Calculated properties

With PET-OMat-S (machine-learned potential), we obtain for Fe₆Ge₂Mn₃Si (Immm, orthorhombic) a volume of 11.3 Å³ per atom. Calculations on Hg_{In} in Ca-Zn-In compound Ca₂Zn₃In (Cm, monoclinic) (1 in 4) with BEEF-vdW yield a density of states within about 0.4 eV of the Fermi energy of 0.511 states/eV per atom. With r2SCAN+rVV10, we obtain for a (110)-oriented surface of Pt-Ni-Cu-Al compound PtNi₂CuAl₄ (P4mm, tetragonal) (10.3 Å film) a work function of 4.85 eV. Calculations on W_{Ti} in Ti-Au compound TiAu₂ (I4/mmm, tetragonal) (1 in 9) with r2SCAN meta-GGA yield a substitutional energy of 3.21 eV. With DFT (PBEsol), we obtain for a (100)-oriented surface of La-Ti-Ga compound LaTi₂Ga₄ (I4/mmm, tetragonal) (10.3 Å film) a density of states within about 0.2 eV of the Fermi energy of 1.085 states/eV per atom. With DFT (PBEsol), we obtain for Ce₂PtRh₅B₂ (cerium platinum rhodium boride) (I4/mmm, tetragonal) a largest local magnetic moment (spin contribution) of 0.464 μ_B, a formation energy referenced to the Pm-3m phases of CeRh₃B and CePt₃B of -4.509 meV per atom and a spin polarisation in the vicinity of the Fermi level of 37.05 %. Calculations on a (11-20)-oriented surface of C₄Hf₂SiTi (P3m1, trigonal) (5.1 Å film) with HISS yield an electron affinity (EA) of 2.32 eV. Calculations on the (100) surface of BaHAt (P4/nmm) (14.2 Å film) with DFT (PBEsol) yield a surface energy of 0.37 J m-2. With HISS, we obtain for a (001)-oriented surface of Ag-In-Sn compound Ag₅In₂Sn₂ (P-1, triclinic) (11.2 Å film) a work function of 4.04 eV. With DFT (PBEsol), we obtain for Ag₂BaS₂SeSnTe (P1, triclinic) a volume of 27.1 Å³ per atom. With vdW-DF-cx, we obtain for a sheet of MnSn2O2Cl2 (C2/m) (2 layers) (remark: not the ground state) a largest local magnetic moment (spin contribution) of 4.529 μ_B. Calculations on a (101)-oriented film of FIRb (about 8 Å thick (on the ordered crystal's own axes), with Cs for the outermost Rb) with HSE06 hybrid DFT yield a calculated minimum direct band gap of 2.728 eV.